Simulation summary

C16H24Cl2N2O4 [P-1, No. 2] by HSE06+D3 -> calculated bandgap 2.59 eV
ZnCd3S2Te2 [Pmm2, No. 25] by DFT (PBEsol) -> calculated bandgap 0.48 eV
Sn2Ni2PdRh [P4mm, No. 99] by hybrid DFT (HSE06) -> calculated bandgap 0.00 eV
SnSc5ZrAl [Amm2, No. 38], same cell size and shape as MgZrSc5Sn by DFT (PBEsol) -> calculated bandgap 0.00 eV
delafossite CuLaO2, biaxial ε∥ = -1.5%, (11-20) plane by hybrid DFT (HSE06) -> calculated bandgap 3.76 eV
Na2MgHgF6 [R3] by evGW0@r2SCAN -> calculated bandgap 6.35 eV
AlGa3Se3S [P3m1, No. 156] by HSE06+D3 -> calculated bandgap 1.95 eV
Sn4SSe6Te [P3m1, No. 156] by HISS -> calculated bandgap 0.00 eV
LaNaCs2Br2Cl4 [P4/mmm, No. 123], P4/mmm chemical order, 33% hetero-pairs by HSE06+D3(BJ) -> calculated bandgap 4.40 eV
PuSb [Pm-3m] by DFT (PBEsol) -> calculated bandgap 0.00 eV
NiScC2 [Amm2, No. 38] by DFT (PBEsol) -> calculated bandgap 0.00 eV
TiMgS3 [C2/c, No. 15], same cell size and shape as MgSiS3 by PBEsol+DMFT -> calculated bandgap 1.48 eV